Computed values

DFT (LDA) gives Pd3 Rh1 Sc4 in P4/mmm, No. 123 (remark: doubtful: it includes the strain energy of another functional's geometry) a formation enthalpy of -0.94 eV per atom.
DFT-r2SCAN gives Ga2 In1 N6 Sc2 Y1 in Cm, No. 8 (on the lattice of YInSc2Al2N6) a lowest zone-center optical phonon frequency (negative if imaginary) of 99.50 1/cm, an average high-frequency dielectric constant of 8.245 and an orientationally averaged refractive index in the long-wavelength limit of 2.872.